DFT results

tantalum aluminum carbide Ta3AlC (space group Cmcm), Hf replacing Ta (Hf_Ta) (15-fold site), 16.7% Hf / DFT (r2SCAN) / electronic density of states near the Fermi level (within about 0.4 eV): 0.384 states/eV per atom
intermetallic Pt5Ni4Cu (space group P4/mmm), Ga replacing Pt (Ga_Pt) (site 1 of 3), 20% Ga / AM05 / electronic density of states near the Fermi level (within about 0.4 eV): 1.289 states/eV per atom / total spin magnetic moment of the cell: 0.000 Bohr magnetons / maximum spin magnetic moment on a single atom: 0.000 Bohr magnetons
intermetallic Ta2Ru (space group Cmcm), neutral antisite Ta on the Ru sublattice (Ta_Ru), 36-atom cell / DFT (r2SCAN) / electronic density of states near the Fermi level (within about 0.4 eV): 0.610 states/eV per atom
Sc2GeSe4 (space group R3m), neutral Se vacancy (V_Se) (site 4 of 4), 28-atom cell / rVV10 / electronic density of states near the Fermi level (within about 0.4 eV): 0.264 states/eV per atom